Compound & System & Method & ⟨d(Be–O)⟩ over 3 O neighbors of the defect Be [Å] & Total magnetic moment (spin contribution) [Bohr magnetons] \\
\hline
sapphire (Al$_2$O$_3$) & Be$_\text{Al}$ center, net charge +1, near-C3 geometry, strictly C1 & DFT (r2SCAN) & 1.590 & 2 \\